Computed values

Calculations on InRhNbLi (F-43m) (on the lattice of LiNbRhAl) with r2SCAN yield a bulk modulus of 221 GPa. Calculations on W3Cr3C2N4 (P3m1) with r2SCAN yield a formation energy of -0.12 eV/atom. Calculations on germanium (C2/m) with optB86b-vdW (remark: doubtful: the gap is so narrow that the bands may be crossed or inverted) yield a calculated band gap of 0.05 eV. With PBEsol, we obtain for manganese sulfide (P4_2/mnm) (at 10 GPa) a net magnetic moment of 0.00 μB/atom. With r2SCAN, we obtain for Pt2TaMg (Fm-3m) a density of states within about 0.2 eV of the Fermi level of 0.648 states/eV per atom and a mean Fermi velocity of 5.194 10⁵ m/s. Calculations on GaAlK2S4 (C2) with r2SCAN yield a bulk modulus of 17 GPa. With r²SCAN+D3(BJ), we obtain for In3Se4 (R-3m) a formation energy of -0.66 eV/atom. Calculations on Hf3Se5Te (R3) with N12 (remark: doubtful: the gap is so narrow that the bands may be inverted) yield a hole mass (harmonic mean over directions) of 0.237 m_e. With PBEsol, we obtain for Pb3CdS4 (Pmm2) a volume of 24.6 Å³/atom. Calculations on InHgPdPt (Pmmm) (at 8 GPa) with r2SCAN yield a lattice constant a of 3.756 Å, a lattice constant b of 4.211 Å, a lattice constant c of 4.251 Å, a density of 15.24 g/cm³, a mean distance to the nearest neighbour of 2.821 Å and a shortest distance from Pt to its first shell of neighbours of 2.821 Å. With r2SCAN, we obtain for Al3Ga3ScN7 (Cm) (-4.5% uniaxial strain along [010]) a lattice constant a of 10.56 Å, a lattice constant b of 3.034 Å, a lattice constant c of 9.773 Å, a density of 4.627 g/cm³, a mean distance to the nearest neighbour of 1.903 Å and a shortest distance from Sc to its first shell of neighbours of 2.029 Å. With r2SCAN, we obtain for Ir9CrV2 (P4/mmm) a volume of 13.8 Å³/atom. Calculations on Cr2B (I4/mcm) (+1% biaxial strain in the (001) plane) with r²SCAN+rVV10 yield a density of states within about 0.2 eV of the Fermi level of 0.773 states/eV per atom, an energy relative to the unstrained cell of 3.388 meV/atom and a mean in-plane stress, positive in tension of 5.575 GPa. With PBEsol, we obtain for Ru4RhHf5 (P4/mmm) (-1% biaxial strain in the (001) plane) (remark: doubtful) a density of states within about 0.2 eV of the Fermi level of 0.404 states/eV per atom. Calculations on platinum monogermanide (P-6m2) with PBEsol yield a density of 12.20 g/cm³, a mean distance to the nearest neighbour of 2.409 Å, a lattice constant a of 3.209 Å, a lattice constant c of 8.176 Å and a mean distance from the Pt site to its 4 nearest neighbours of 2.460 Å. With PBEsol+DMFT, we obtain for Si3NbO8 (Cmmm) a largest lasting moment of a d shell in the paramagnet of 0.209 μB, a largest instantaneous moment of a d shell of 1.471 μB and a mass enhancement of the quasiparticles of 1.214.